| Formula | Symmetry | System | Theory | Remark | Result |
|---|---|---|---|---|---|
| KCa2InCl6 (potassium calcium indium chloride) | R3 | - | DFT-r2SCAN | - | softest optical mode frequency at q = 0 (negative if unstable) 41.21 cm⁻¹; relative permittivity ε_r (electronic contribution, averaged over directions) 2.897; polarization-averaged long-wavelength refractive index 1.702; birefringence n_∥ − n_⊥ relative to the optic axis -0.020 |
| W2AuPd3 | Pmm2 | +2.4% uniaxial strain along [001] | DFT-PBEsol | - | softest optical mode frequency at q = 0 (negative if unstable) 73.56 cm⁻¹ |
| ZnK2GeCl6 | R3 | - | DFT-HSE06 | - | softest optical mode frequency at q = 0 (negative if unstable) 31.89 cm⁻¹ |
| La6As2SbBi3 | C2/m | - | DFT-r2SCAN | - | softest optical mode frequency at q = 0 (negative if unstable) 46.86 cm⁻¹ |
| zinc sulfide | P3m1 | ε_biax = +1% in the (10-10) plane | DFT-r2SCAN | - | softest optical mode frequency at q = 0 (negative if unstable) 27.73 cm⁻¹ |
| TlOsOCl4 | C2/m | +3% biaxial strain parallel to (100), zero out-of-plane strain | rVV10 | - | softest optical mode frequency at q = 0 (negative if unstable) 32.35 cm⁻¹ |
| In2BC2 | I4/mmm | - | PET-OMat-S (machine-learned potential) | - | softest optical mode frequency at q = 0 (negative if unstable) 96.43 cm⁻¹ |
| SnZrS3Se | P3m1 | - | optB88-vdW | - | softest optical mode frequency at q = 0 (negative if unstable) 26.63 cm⁻¹ |
| intermetallic BaCd2 | P6/mmm | - | DFT-r2SCAN | doubtful: it relaxed to a cell whose proportions differ from the given one's by over 8% | softest optical mode frequency at q = 0 (negative if unstable) 74.83 cm⁻¹ |
| ordered Mg0.6Hg0.4Te | R3m | - | PET-MAD-S 1.6 (machine-learned potential) | - | softest optical mode frequency at q = 0 (negative if unstable) 15.14 cm⁻¹ |
| intermetallic Ag5Cu3 | P4/mmm | -1.5% axial strain in the [110] direction | DFT-r2SCAN | - | softest optical mode frequency at q = 0 (negative if unstable) 47.20 cm⁻¹ |
| NaSr2O2Br | R-3m | - | DFT-r2SCAN | - | softest optical mode frequency at q = 0 (negative if unstable) 38.12 cm⁻¹; relative permittivity ε_r (electronic contribution, averaged over directions) 3.128; polarization-averaged long-wavelength refractive index 1.769; birefringence n_∥ − n_⊥ relative to the optic axis -0.069 |
| TaSi3CGe3 | R3m | - | DFT-r2SCAN | - | softest optical mode frequency at q = 0 (negative if unstable) 50.26 cm⁻¹ |
| PtHf2Se3STe2 | Cm | ε_biax = +3% in the (001) plane | rVV10 | - | softest optical mode frequency at q = 0 (negative if unstable) 41.11 cm⁻¹ |
| intermetallic Ni4Au | R-3m | under an applied pressure of 6 GPa | CHGNet 0.3.0 (machine-learned potential) | - | softest optical mode frequency at q = 0 (negative if unstable) 22.04 cm⁻¹ |
| Hg4S3Se | Pmm2 | - | DFT-PBEsol | - | softest optical mode frequency at q = 0 (negative if unstable) 20.96 cm⁻¹; mean phonon thermal conductivity κ_ph at a temperature of 300 K 0.955 W/mK; average κ_L at 300 K (isotopically pure) 0.957 W/mK |